Simulation summary

monoclinic ZrFe$_5$Ga$_7$ (space group C2), v$_{\mathrm{Ga}}$ (q = 0) (next to 6 Fe, 7 Ga and 1 Zr), relative to the pure elements, supercell of 26 atoms by r2SCAN+rVV10 (remark: doubtful: it includes the strain energy of another functional's geometry) => defect formation enthalpy ΔH$_f$ 2.09 eV
Mo2Al (space group P-3m1), (10-11) surface, 8.8 Å film by HSE12s (remark: doubtful: it includes the strain energy of another functional's geometry) => specific surface energy 2.73 J m⁻²